| formula | system | method | remark | result |
|---|---|---|---|---|
| bare monoclinic-phase HfO2 (-111) substrate | Cl atom (bonded to Mo, and to Hf of the surface; Cl-Mo 2.69 Å, Cl-surface Hf 2.54 Å) of intact adsorbed MoOCl4, 0.76 nm⁻² coverage | PBEsol ΔSCF on r2SCAN+rVV10 geometries | not checked against measurements | core-level Cl 2p3/2 binding-energy shift (relative to Cl bonded to Mo in gaseous MoOCl4) -2.28 eV |
| adsorbate-free Co (0001) facet | Cl atom (in Cl4Ta; bonded to Ta, and to Co of the surface; one of 2 alike) of the adsorbed product of the step TaCl5 → TaCl4* + Cl*, 1.19 nm⁻² coverage | RPBE ΔSCF on r2SCAN+rVV10 geometries | not checked against measurements; the product may have lower forms | core-level Cl 2p3/2 binding-energy shift (relative to Cl bonded to Ta in gaseous TaCl5, a mean over 5 such atoms, after adding the adsorbate-free surface's work function) -2.31 eV |
| clean Si-Co-Si trilayer-terminated CoSi2(111) | Cl atom (bonded to Si of the surface) of reacted WCl6 (split into Cl5W (on Co and Si) and Cl (on Si)), 0.91 nm⁻² coverage | PBEsol ΔSCF on r2SCAN+rVV10 geometries | not checked against measurements; other products may be lower | core-level Cl 2p3/2 binding-energy shift (relative to Cl bonded to W in gaseous WCl6, after adding the adsorbate-free surface's work function) -2.14 eV |
| AlN(0001), with OH on three in four of the top Al atoms and H2O on the rest | Cl atom (no bond to the surface; accepting 3 H bonds from O) of reacted SiH2Cl2 (split into ClH2Si (on O) and Cl (with no bond to the surface)), coverage 1.00 per nm² | PBEsol ΔSCF on r2SCAN+rVV10 geometries | not checked against measurements; the slab has an unscreened polarization field; the surface is metastable, as it has a lower form; other products may be lower | core-level Cl 2p3/2 binding-energy shift (relative to Cl bonded to Si in gaseous SiH2Cl2) -4.00 eV |
| bare TiN(100) | Cl atom (bonded to W) of intact adsorbed WOCl4, coverage 0.86 per nm² | RPBE ΔSCF on r2SCAN+rVV10 geometries | not checked against measurements; a charge-transfer final state, so the main line may lie higher | core-level Cl 2p3/2 binding-energy shift (relative to Cl bonded to W in gaseous WOCl4, after adding the adsorbate-free surface's work function) -5.29 eV |
| clean NiAl(110) slab | Cl atom (bonded to W, and to Ni of the surface) of intact adsorbed WCl6, 1.08 nm⁻² coverage | r2SCAN ΔSCF on r2SCAN+rVV10 geometries | not checked against measurements; partly dissociated, with a bond stretched by over 18%; may be in another magnetic state; at best metastable, as a reacted form is lower | core-level Cl 2p3/2 binding-energy shift (relative to Cl bonded to W in gaseous WCl6, after adding the adsorbate-free surface's work function) -2.05 eV; initial-state part of the Cl 2p3/2 shift (relative to Cl bonded to W in gaseous WCl6, after adding the adsorbate-free surface's work function) 0.22 eV; final-state (screening) part of the Cl 2p3/2 shift (relative to Cl bonded to W in gaseous WCl6, after adding the adsorbate-free surface's work function) -2.27 eV |
| bare Si0.5Ge0.5(100), with buckled dimers (p(2×2)) | Cl atom (bonded to Ta; Cl-Ta 2.25 Å) of intact adsorbed TaCl5, coverage 0.82 per nm² | r2SCAN ΔSCF on r2SCAN+rVV10 geometries | not checked against measurements; one random arrangement of the alloy; partly dissociated, with a bond stretched by over 18%; less sure, as electrons probably drifted into a level that the hole pulls down | core-level Cl 2p3/2 binding-energy shift (relative to Cl bonded to Ta in gaseous TaCl5, a mean over 5 such atoms) -1.28 eV; final-state (screening) part of the Cl 2p3/2 shift (relative to Cl bonded to Ta in gaseous TaCl5, a mean over 5 such atoms) -1.75 eV |
| bare Al(111) | Cl atom (bonded to Al of the surface) of the adsorbed product of the step BCl3 → BCl2* + Cl*, coverage 0.91 per nm² | PBEsol ΔSCF on r2SCAN+rVV10 geometries | not checked against measurements; the product may have lower forms | core-level Cl 2p3/2 binding-energy shift (relative to Cl bonded to B in gaseous BCl3, after adding the adsorbate-free surface's work function) -4.61 eV |
| bare Pd(111) | Cl atom (bonded to 3 Pd of the surface) of reacted ClF3 (split into Cl (on Pd) and 3 × F (on Pd)), coverage 0.95 per nm² | PBEsol ΔSCF on r2SCAN+rVV10 geometries | not checked against measurements; other products may be lower | core-level Cl 2p3/2 binding-energy shift (relative to Cl bonded to 3 F in gaseous ClF3, after adding the adsorbate-free surface's work function) -9.03 eV |
| bare monoclinic ZrO2(-111) | Cl atom (bonded to Si; 1.9 Å above the adsorbate-free surface's top heavy atom) of intact adsorbed SiCl4, coverage 0.75 per nm² | HSE06 ΔSCF on r2SCAN+rVV10 geometries | not checked against measurements; at best metastable, as a reacted form is lower | core-level Cl 2p3/2 binding-energy shift (relative to Cl bonded to Si in gaseous SiCl4) -2.64 eV |
| bare amorphous Al2O3 | Cl atom (bonded to Al of the surface) of reacted ZrCl4 (split into Cl3Zr (on Al and O) and Cl (on Al)), coverage 0.90 per nm² | HSE06 ΔSCF on r2SCAN+rVV10 geometries | not checked against measurements; one small patch, and a learned potential made the glass; other products may be lower | core-level Cl 2p3/2 binding-energy shift (relative to Cl bonded to Zr in gaseous ZrCl4) -1.80 eV |
| bare Mo(110) | Cl atom (bonded to 3 Mo of the surface; one of 2 alike) of reacted AlMeCl2 (split into CH3Al (on Mo) and 2 × Cl (on Mo)), coverage 0.89 per nm² | PBEsol ΔSCF on r2SCAN+rVV10 geometries | not checked against measurements; other products may be lower | core-level Cl 2p3/2 binding-energy shift (relative to Cl bonded to Al in gaseous AlMeCl2, after adding the adsorbate-free surface's work function) -1.63 eV |
| hydroxylated wurtzite ZnO(0001) (5.6 bridging OH/nm²) | Cl atom (bonded to Si; one of 2 alike) of intact adsorbed SiHCl3, 0.92 nm⁻² coverage | PBEsol ΔSCF on r2SCAN+rVV10 geometries | not checked against measurements; the slab has an unscreened polarization field; at best metastable, as a reacted form is lower; a bond of the surface opens | core-level Cl 2p3/2 binding-energy shift (relative to Cl bonded to Si in gaseous SiHCl3) -4.02 eV |
| hydroxylated α-cristobalite SiO2(101) (single silanols, 4.9 OH/nm²) | Cl atom (in ClH3NSi; bonded to Si) of the adsorbed product of the step O-SiHCl2* + NH3 → O-SiHCl(NH2)* + HCl (earlier: SiHCl3 binds at O-H and loses Cl as HCl), 0.61 nm⁻² coverage | PBEsol ΔSCF on r2SCAN+rVV10 geometries | not checked against measurements; the product may have lower forms | core-level Cl 2p3/2 binding-energy shift (relative to Cl bonded to Si in gaseous SiHCl3) -0.62 eV |
| adsorbate-free Rh (111) facet | Cl atom (in Cl3W; bonded to W, and to 2 Rh of the surface) of the adsorbed product of the step WCl4* → WCl3* + Cl* (earlier: WCl5 dissociates at its bond to Cl), 1.01 nm⁻² coverage | PBEsol ΔSCF on r2SCAN+rVV10 geometries | not checked against measurements; the product may have lower forms | core-level Cl 2p3/2 binding-energy shift (relative to Cl bonded to H in gaseous HCl, after adding the adsorbate-free surface's work function) -3.15 eV |
| bare β-Si3N4(10-10) | Cl atom (bonded to Si of the surface) of reacted HCl (split into Cl (on Si) and H (on N)), coverage 0.76 per nm² | r2SCAN ΔSCF on r2SCAN+rVV10 geometries | not checked against measurements; other products may be lower | core-level Cl 2p3/2 binding-energy shift (relative to Cl bonded to H in gaseous HCl) -1.94 eV; initial-state part of the Cl 2p3/2 shift (relative to Cl bonded to H in gaseous HCl) 0.22 eV; final-state (screening) part of the Cl 2p3/2 shift (relative to Cl bonded to H in gaseous HCl) -2.16 eV |
| adsorbate-free Ag (111) facet | Cl atom (in Cl4Mo; bonded to Mo, and to 2 Ag of the surface) of the adsorbed product of the step MoCl5 → MoCl4* + Cl*, 0.87 nm⁻² coverage | RPBE ΔSCF on r2SCAN+rVV10 geometries | not checked against measurements; may be in another magnetic state; the product may have lower forms | core-level Cl 2p3/2 binding-energy shift (relative to Cl bonded to H in gaseous HCl, after adding the adsorbate-free surface's work function) -6.06 eV |
| pristine anatase TiO2(101) | Cl atom (bonded to Zr, and to Ti of the surface; one of 3 alike) of intact adsorbed ZrCl4, 0.86 nm⁻² coverage | r2SCAN ΔSCF on r2SCAN+rVV10 geometries | not checked against measurements | core-level Cl 2p3/2 binding-energy shift (relative to Cl bonded to Zr in gaseous ZrCl4) -2.22 eV; initial-state part of the Cl 2p3/2 shift (relative to Cl bonded to Zr in gaseous ZrCl4) -0.74 eV; final-state (screening) part of the Cl 2p3/2 shift (relative to Cl bonded to Zr in gaseous ZrCl4) -1.48 eV |
| Ru(0001), with a quarter layer of O in hcp hollows (2×2) | Cl atom (bonded to Nb; one of 2 alike) of intact adsorbed NbCl5, coverage 0.99 per nm² | RPBE ΔSCF on r2SCAN+rVV10 geometries | not checked against measurements | core-level Cl 2p3/2 binding-energy shift (relative to Cl bonded to Nb in gaseous NbCl5, a mean over 5 such atoms, after adding the adsorbate-free surface's work function) -3.08 eV |
| hydroxylated (010) surface of β-Ga2O3 with OH densities of 5.8 nm⁻² (terminal) and 5.8 nm⁻² (bridging) | Cl atom (bonded to Ga of the surface; accepting 3 H bonds from O) of reacted SiMe3Cl (split into C3H9Si (on O) and Cl (on Ga)), 0.73 nm⁻² coverage | HSE06 ΔSCF on r2SCAN+rVV10 geometries | not checked against measurements; other products may be lower | core-level Cl 2p3/2 binding-energy shift (relative to Cl bonded to Si in gaseous SiMe3Cl) -1.90 eV |
| bare W(110) | Cl atom (bonded to Zr, and to W of the surface; one of 3 alike) of intact adsorbed ZrCl4, coverage 0.88 per nm² | r2SCAN ΔSCF on r2SCAN+rVV10 geometries | not checked against measurements; partly dissociated, with a bond stretched by over 18% | core-level Cl 2p3/2 binding-energy shift (relative to Cl bonded to Zr in gaseous ZrCl4, after adding the adsorbate-free surface's work function) -2.17 eV; initial-state part of the Cl 2p3/2 shift (relative to Cl bonded to Zr in gaseous ZrCl4, after adding the adsorbate-free surface's work function) 0.36 eV; final-state (screening) part of the Cl 2p3/2 shift (relative to Cl bonded to Zr in gaseous ZrCl4, after adding the adsorbate-free surface's work function) -2.53 eV |
| bare Cu(111) | Cl atom (bonded to Al, and to Cu of the surface; one of 2 alike) of intact adsorbed AlMeCl2, coverage 1.14 per nm² | RPBE ΔSCF on r2SCAN+rVV10 geometries | not checked against measurements | core-level Cl 2p3/2 binding-energy shift (relative to Cl bonded to Al in gaseous AlMeCl2, after adding the adsorbate-free surface's work function) -2.60 eV |
| θ-TaN(0001), with a full layer of NH in the places of the next N | Cl atom (in ClMoO2; bonded to Mo; accepting 2 H bonds from N) of the adsorbed product of the step N-H* + MoO2Cl2 → N-MoO2Cl* + HCl, 1.12 nm⁻² coverage | RPBE ΔSCF on r2SCAN+rVV10 geometries | not checked against measurements; an idealized termination; the program warned about the relaxation's electronic state; the slab is probably too thin, so it may be 0.4 eV off; the product may have lower forms | core-level Cl 2p3/2 binding-energy shift (relative to Cl bonded to Mo in gaseous MoO2Cl2, after adding the adsorbate-free surface's work function) -4.57 eV |
| bare Si(100), with buckled dimers (p(2×2)) | Cl atom (in ClMoO2; bonded to Mo) of reacted MoO2Cl2 (split into ClMoO2 (on Si) and Cl (on Si)), coverage 0.85 per nm² | r2SCAN ΔSCF on r2SCAN+rVV10 geometries | not checked against measurements; other products may be lower | core-level Cl 2p3/2 binding-energy shift (relative to Cl bonded to Mo in gaseous MoO2Cl2) -2.66 eV; initial-state part of the Cl 2p3/2 shift (relative to Cl bonded to Mo in gaseous MoO2Cl2) -0.78 eV; final-state (screening) part of the Cl 2p3/2 shift (relative to Cl bonded to Mo in gaseous MoO2Cl2) -1.88 eV |